Computed values

- free film of θ (C2/m) Al2O3, with water at a chemical potential of -1.5 eV from a free molecule's energy at 0 K, from bulk and surface energies alone: LDA on r2SCAN+rVV10 geometries (remark: the same calculation in r2SCAN+rVV10 missed its lab check; rough under about 2 nm) thickness below which it is more stable than the α (corundum, R-3c) phase (at that phase's density) 0.56 nm